## tetragonal Rb4AuBrCl2 (I4/mmm, #139)
r²SCAN+rVV10 shifted to the HSE06 gap results
n⊥c (λ = 589 nm): 1.78
refractive index nc at 589 nm: 1.77

## C5H7Br3N2 (P21/c)
r²SCAN+rVV10 shifted to the HSE06 gap results
refractive index at 589 nm for light polarized at 36° to a: 1.73
refractive index along the b axis at 589 nm: 1.83
refractive index at 589 nm at 50° to the c axis: 1.95

## monoclinic K2AgVCl6 (C2/m, #12)
r²SCAN+U+rVV10 shifted to the HSE06 gap results
refractive index at 589 nm for light polarized at 25° to a: 1.78
refractive index along the b axis at 589 nm: 1.82
refractive index at 589 nm at 11° to the c axis: 1.92

## KCu3Te2 (C2/m)
r²SCAN shifted to the HSE06 gap results
refractive index along the b axis at 589 nm: 3.14
refractive index at 589 nm at 33° to the c axis: 3.13
refractive index at 589 nm for light polarized at 54° to a: 3.31

## Rb2SnI2Br4 (I4/mmm)
r²SCAN+rVV10 shifted to the HSE06 gap results
n⊥c (λ = 589 nm): 2.10
refractive index nc at 589 nm: 2.37

## Te2O3F2 (P-1)
r²SCAN+rVV10 shifted to the HSE06 gap results
refractive index at 589 nm for light polarized at 40° to a: 2.02
refractive index at 589 nm at 35° to the c axis: 2.09
real part of the refractive index at 589 nm with the electric field 36° off the b axis: 2.14

## monoclinic C5H6N4O (P21/c, #14)
r²SCAN+rVV10 shifted to the HSE06 gap results
refractive index at 589 nm for light polarized at 24° to a: 1.56
refractive index along the b axis at 589 nm: 2.03
refractive index at 589 nm at 35° to the c axis: 2.09

## monoclinic CuAuS4 (P2/c, #13)
r²SCAN shifted to the HSE06 gap results
refractive index at 589 nm nearly normal to the bc plane: 2.93
refractive index along the b axis at 589 nm: 2.79
refractive index at 589 nm at 10° to the c axis: 3.73

## K2Tl2PbCl6 (C2/m)
r²SCAN shifted to the HSE06 gap+SOC results
refractive index at 589 nm for light polarized at 29° to a: 1.91
refractive index along the b axis at 589 nm: 1.96
refractive index at 589 nm at 48° to the c axis: 1.98

## Ag2CuBr4 (I-42m)
r²SCAN+rVV10 shifted to the HSE06 gap results
n⊥c (λ = 589 nm): 1.88
refractive index nc at 589 nm: 1.82

## triclinic SrZnFe(PO4)2 (P-1, #2)
r²SCAN+U shifted to the HSE06 gap results
real part of the refractive index at 589 nm with the electric field 34° off the b axis: 1.73
real part of the refractive index at 589 nm with the electric field 56° off the b axis: 1.74
refractive index at 589 nm at 35° to the c axis: 1.76

## orthorhombic Sr3SnBr8 (C222, #21)
r²SCAN+rVV10 shifted to the HSE06 gap results
refractive index at 589 nm for light polarized along a: 1.85
refractive index along the b axis at 589 nm: 1.87
refractive index nc at 589 nm: 1.89